r2SCAN, from the Fermi surface gives YTe3 (Cmcm) a direction-averaged plasma frequency of 5.89 eV.
HSE06+D3 gives B2O3NH3 (P21) a net magnetic moment μ of 0.0 μB per atom.
r2SCAN+rVV10 gives a (110)-oriented surface of cubic CdIn6As4Se4 (#216) (remark: may be polar) a surface energy σ of 0.6 J/m2.
DFT-r2SCAN gives rhombohedral FeRu3Si4 (#146) a mean atomic volume of 13 Å³ per atom.
r2SCAN+rVV10 gives the (11-21) surface of Ti3Ru3AsP2 (P-6) a surface energy σ of 1.9 J/m2.
vdW-DF-cx predicts that hexagonal NbSe2 (#194) has a net magnetic moment μ of 0.0 μB per atom.
Boltzmann equation in PET-MAD, on a structure that the potential relaxed and DFT didn't predicts that monoclinic Ca3MgC4O12 (#4) (temperature: 300) has an off-diagonal fraction κ_OD/κ_L at 300 K (phonon Boltzmann transport, MLFF) of 42.00 %, a fraction of the scattering of heat-carrying phonons arising from four-phonon (4ph) processes at 300 K in a Boltzmann transport calculation with a machine learning interatomic potential (MLIP) of 25.0 %, a Λ at κ_cum/κ_L = 0.5 (MLP-based phonon BTE, 300 K) of 4.4 nm, a phonon thermal conductivity along a at 300 K from the BTE with MLIP force constants of 1.40 W/(m·K), a κ_lat along the b axis at 300 K from the phonon Boltzmann equation with a machine-learned potential of 1.65 W/(m·K) and a MLIP-based BTE lattice thermal conductivity along c at 300 K of 2.20 W/(m·K).
DFT-HSE06 predicts that rhombohedral CuCrSe2 (#160) has a theoretical energy band gap of 0.9 eV.
DFT-r2SCAN gives hexagonal Ni2FeS3 (#189) a net magnetic moment μ of 0.0 μB per atom.
DFT-r2SCAN predicts that a (100)-oriented surface of tetragonal CoZnInGa (#102) (spin-restricted) has a work function Φ of 4.2 eV.
DFT-HSE06 gives orthorhombic Cs3KHf2O6 (#40) (temperature: 300) a κ_L along the highest-κ_L direction (BTE, HSE06, 300 K) of 1.23 W/(m·K), a Tr(κ_L)/3 of the isotope-pure crystal at 300 K from the phonon Boltzmann equation with HSE06 of 0.75 W/(m·K), a Γ_4ph/Γ_total of heat-carrying modes (300 K, BTE, HSE06) of 21.0 %, a Λ at κ_cum/κ_L = 0.5 (HSE06 phonon BTE, 300 K) of 1.6 nm, a lattice contribution to the a-axis thermal conductivity at 300 K (HSE06 + BTE) of 1.23 W/(m·K) and a κ_ph,b (300 K, HSE06 BTE) of 0.47 W/(m·K).
DFT-r2SCAN gives tetragonal LiRhO2 (#141) a compression modulus of 159 GPa.
DFT-HSE06 predicts that rhombohedral CsMgH3 (#166) has a theoretical energy band gap of 3.7 eV.
Meep, on r2SCAN with the gap of HSE06 gives orthorhombic CdZnTeBr2 (#44) a wire-grid extinction ratio (ER) at λ = 193 nm of 38.6 dB and a pass-axis transmittance of the wire grid at 193 nm of 26 %.
DFT-r2SCAN predicts that monoclinic ScZr2C3 (#12) has a compression modulus of 204 GPa.
TASK gives rhombohedral WAs2Te2 (#160) a theoretical direct–fundamental bandgap difference (TASK) of 0.28 eV.
DFT-r2SCAN gives orthorhombic Co2As (#38) an E_f of 0.0 eV/atom. Measurements on Co2As (phase not stated) find a formation enthalpy of -13.5 kcal/mol, or -0.195 eV/atom (298 K).
DFT-HSE06 gives rhombohedral B6P (#166) (temperature: 300, grain: 2) a κ_L along c at 300 K (HSE06, phonon BTE) of 205.98 W/(m·K). In the lab, it shows a thermal conductivity of 38 W/(m K) (boron carbide type, polycrystal, 300 K).
r2SCAN+rVV10 gives niningerite (MgS) a theoretical energy band gap of 3.5 eV.
Boltzmann equation in PET-MAD, on a structure that the potential relaxed and DFT didn't gives orthorhombic ScAlO3 (#62) (temperature: 300) an average lattice thermal conductivity at 300 K from the Boltzmann transport equation with a machine-learned potential of 11.85 W/(m·K), a maximum directional lattice thermal conductivity κ_lat at T = 300 K (BTE with MLIP force constants) of 12.93 W/(m·K), a min. principal κ_L (300 K, BTE, MLIP) of 11.21 W/(m·K), a max-to-min anisotropy ratio of the phonon thermal conductivity at 300 K from BTE calculations with a machine-learned force field of 1.15, an average isotopically pure lattice thermal conductivity at 300 K (BTE, machine-learning potential) of 11.85 W/(m·K) and a mean frequency-normalised phonon linewidth at 300 K from MLIP-based Boltzmann transport of 1.16 %.
r2SCAN+U predicts that orthorhombic CuPtO2 (#53) (temperature: 300) (remark: without scattering by spins) has a maximum directional κ_L at 300 K from the r2SCAN+U phonon Boltzmann transport equation of 57.11 W/(m·K), a directionally averaged isotopically pure lattice thermal conductivity κ_lat at 300 K from the Boltzmann transport equation with r²SCAN+U of 52.52 W/(m·K), a lattice thermal conductivity along the a axis at 300 K from the Boltzmann transport equation with r2SCAN+U of 57.11 W/(m·K), a lattice contribution to the thermal conductivity along b at 300 K (Peierls–Boltzmann equation, r2SCAN with a Hubbard U correction) of 41.90 W/(m·K) and a c-axis lattice thermal conductivity at 300 K from the Boltzmann transport equation with r2SCAN+U of 55.05 W/(m·K).
Boltzmann equation in PET-MAD, on a structure that the potential relaxed and DFT didn't predicts that monoclinic ThTe2O6 (#14) (temperature: 300) has a mean frequency-normalised phonon linewidth at 300 K from MLIP-based Boltzmann transport of 21.30 %.
DFT-HSE06 gives monoclinic HfSeS (#11) (carriers: electrons) a minimum vertical separation between the two lowest conduction bands near the CBM (HSE06, up to 5 eV) of 0.00 eV and a limited conduction-band DOS effective mass from HSE06 of 1.14 m0.
G₀W₀@r2SCAN (with r2SCAN's spin-orbit coupling added) predicts that Li4HgP2 (Cc) has a theoretical min. direct gap (G0W0, incl. SOC) of 1.73 eV and a smallest vertical gap minus band gap by single-shot GW including spin-orbit effects of 0.05 eV.